Computed values

| formula | space group | theory | result |
|---|---|---|---|
| TiRe3S6Te2 | P3m1 | r2SCAN+D3(BJ) | ρ 7.446 g/cm3; mean distance to the closest neighbouring atom 2.449 Å; a-axis lattice constant 3.277 Å; lattice parameter c 25.27 Å; average Re-site bond length (6 nearest neighbors) 2.505 Å |
| Li2SrCaAs2 | P-3m1 | hybrid DFT (HSE06) | ρ 3.651 g/cm3; mean distance to the closest neighbouring atom 2.766 Å; a-axis lattice constant 4.429 Å; lattice parameter c 7.802 Å; average As-site bond length (3 nearest neighbors) 2.561 Å |
| Ti$_{2}$CN$_{4}$ | P$\bar{3}$m1, #164 | hybrid DFT (HSE06) | ρ 3.741 g/cm3; mean distance to the closest neighbouring atom 1.638 Å; a-axis lattice constant 3.295 Å; lattice parameter c 7.732 Å; average Ti-site bond length (4 nearest neighbors) 1.972 Å |
| ordered Zn$_{0.5}$Hg$_{0.5}$S | P$\bar{4}$m2, #115 | DFT (r2SCAN) | ρ 6.060 g/cm3; mean distance to the closest neighbouring atom 2.402 Å; average distance from Zn to its 4 nearest neighbors 2.351 Å; average distance from Hg to its 4 nearest neighbors 2.556 Å |
| Mo-Ni compound MoNi$_{5}$ | Cmmm, #65 | DFT-PBEsol | ρ 9.706 g/cm3; mean distance to the closest neighbouring atom 2.477 Å; a-axis lattice constant 3.554 Å; b-axis length 10.52 Å; lattice parameter c 3.562 Å; average Ni-site bond length (12 nearest neighbors) 2.505 Å |
| scandium indium gallium sulfide Sc$_{6}$In$_{2}$GaS$_{3}$ | C2/m, #12 | DFT (r2SCAN) | ρ 4.529 g/cm3; mean distance to the closest neighbouring atom 2.658 Å; a-axis lattice constant 6.173 Å; b-axis length 10.70 Å; lattice parameter c 7.669 Å; β (conventional cell) 105.6 degrees |
| Ti-W-In compound Ti$_{3}$WIn$_{2}$ | P4/mmm, #123 | DFT (r2SCAN) | ρ 8.587 g/cm3; mean distance to the closest neighbouring atom 2.823 Å; a-axis lattice constant 3.266 Å; lattice parameter c 10.10 Å; average W-site bond length (8 nearest neighbors) 2.710 Å |
| Au$_{2}$Al$_{2}$SeTe$_{3}$ | P3m1, #156 | rVV10 | ρ 6.669 g/cm3; mean distance to the closest neighbouring atom 2.596 Å; a-axis lattice constant 3.992 Å; lattice parameter c 16.41 Å; average Au-site bond length (4 nearest neighbors) 2.780 Å |